[rVV10] Ni4BiP3Te4 [P3m1]: transverse speed of sound in a polycrystal = 1.419 km/s, elastic Debye temperature = 172.2 K
[PBEsol] CdPb3Se2STe [Cm]: transverse speed of sound in a polycrystal = 1.246 km/s, elastic Debye temperature = 134.1 K